Computed values

Compound & Symmetry & Theory & Remark & Result & experiment \\
\hline
Fe$_{3}$Co$_{5}$ & Cmmm & DFT-r2SCAN & - & elastic constant (C44) 66.4 GPa; elastic constant (C55) 147 GPa; elastic constant (C66) 152 GPa & - \\
ZnNi$_{3}$O$_{7}$ & R$\bar{3}$ & r²SCAN+U & - & mean Bader charge (Zn) 1.41 e; mean Bader charge (Ni) 1.55 e; mean Bader charge (O) -0.87 e & - \\
KCoTiS$_{3}$ & P2$_{1}$/m & DFT-r2SCAN & - & formation energy -1.3 eV/atom & - \\
Au$_{2}$Zn$_{5}$ & C2/c & DFT-r2SCAN & - & formation energy -0.2 eV/atom & - \\
RbTi$_{2}$Br$_{6}$ & C2/m & r²SCAN+U+rVV10 & - & mean spins with what they induce (Ti) 1.5 μB & - \\
RhTl3Cl7 & Cm & r²SCAN+rVV10 & - & field gradient Vzz (Rh) 5.04 ×10²¹ V/m²; field gradient's asymmetry (Rh) 0.70 & - \\
Li$_{4}$MnFe$_{3}$O$_{8}$ & C2/m & r²SCAN+U & - & hole mass (at 21° from the normal to the ab plane) 2.3 m_e; hole mass (along b) 3.9 m_e & - \\
Fe$_{2}$SiO$_{4}$ olivine & - & r²SCAN+U & - & log moment slope with log volume 0.06; hydrostatic bulk modulus 136 GPa & bulk modulus 128 GPa (fayalite, adiabatic) \\
MgTiPd$_{2}$ & Fm$\bar{3}$m & DFT-r2SCAN & metallic, and in good metals electrons carry most of the heat & bulk over shear modulus 3.27; longitudinal sound speed 5.09 km/s; transverse sound speed 2.37 km/s; mean sound speed 2.67 km/s; Debye temperature 318 K; minimum lattice thermal conductivity 0.88 W/(m K) & - \\
Ba$_{4}$OF$_{6}$ & P6$_{3}$mc & r²SCAN shifted to the HSE06 gap & - & onset of direct absorption at 1 per μm 5.40 eV; theoretical onset above band gap 0.13 eV; onset of direct absorption at 10 per μm 6.33 eV; direct absorption at 589 nm 0.00 per μm; efficiency of an ideal solar cell 0.5 μm thick by direct absorption 0.0 % & - \\
Mn$_{5}$Pd$_{6}$Sn & P2/m & DFT-r2SCAN & - & magnetic moment 0.0 μB/atom & - \\
Sr4Pd & Pm-3m & DFT-r2SCAN & - & absorption of a small sphere in water (400 to 700 nm) 59 μm²/μm³; absorption of a small sphere in water (700 to 1350 nm) 6.5 μm²/μm³ & - \\
PdPt$_{9}$Sb$_{2}$ & P4/mmm & DFT-r2SCAN & - & absorption of a small sphere in water (400 to 700 nm) 11 μm²/μm³; absorption of a small sphere in water (700 to 1350 nm) 2.8 μm²/μm³ & - \\
KPdCl2F & P4/mmm & DFT-r2SCAN & - & distance to the next valence band of its spin 0.00 eV & - \\
Ti2VO6 & Pnnm & r²SCAN+U & - & Neel temperature 8.0 K; mean field temperature 10 K; Curie Weiss temperature -5.9 K; magnon bandwidth 6.0 meV; fastest magnon speed 2.6 km/s; slowest magnon speed 1.8 km/s & - \\
C$_{7}$H$_{3}$F$_{3}$O$_{2}$ & P2$_{1}$/c & r²SCAN+rVV10 & - & electrons per atom (filled shells, C 2p) 2.5; band centre from the valence band top (filled shells, C 2p) -5.04 eV; electrons per atom (filled shells, H 1s) 0.6; band centre from the valence band top (filled shells, H 1s) -6.04 eV; electrons per atom (filled shells, O 2p) 4.7; band centre from the valence band top (filled shells, O 2p) -3.90 eV & - \\
SrHBr$_{3}$ & Pna2$_{1}$ & r²SCAN+rVV10 & - & electron mass (along b) 0.34 m_e; electron mass (along c) 0.38 m_e; electron mass (along a) 0.41 m_e & - \\
MnTi$_{2}$S$_{4}$ & C2/m & DFT-r2SCAN & - & bulk modulus 70 GPa & - \\
CaMoF$_{6}$ & C2/m & r²SCAN+U & - & magnetic moment 0.0 μB/atom & - \\
Rb$_{2}$TiO$_{3}$ & Cmce & DFT-r2SCAN & - & field gradient Vzz (Ti) -3.15 ×10²¹ V/m²; field gradient's asymmetry (Ti) 0.97; quadrupole coupling size (Ti) 18.8 MHz; highest NQR line (Ti) 3.63 MHz & - \\
Ta$_{2}$Pt$_{9}$Cu & P4/mmm & DFT-r2SCAN & - & formation energy -0.6 eV/atom & - \\
MgSn$_{2}$O$_{3}$ & Pnma & DFT-HSE06 & - & theoretical band gap 1.6 eV & - \\
La$_{3}$Ni$_{3}$Cu & Cmcm & DFT-r2SCAN & - & width of hyperbolic range 0.00 eV; mean interband ε2 from 800 to 2500 nm 44 & - \\
Ca6Ni2Sn & Immm & DFT-r2SCAN & - & formation energy -0.2 eV/atom & - \\